Computed values

Task: estimate the r2SCAN meta-GGA result for the 24 In atoms in InGaZnO4 (amorphous, low density, 5.24 g/cm³) (defect-free, quenched sample 1) (remark: not checked against measurements; a learned potential made the glass).
Answer: initial-state σ(ΔEB) of In 1s across atoms 0.31 eV, lowest In 1s core-electron binding energy (CEBE) shift from the site average in the initial-state picture -0.57 eV and highest In 1s binding energy shift from the atoms' average in the initial-state approximation 0.59 eV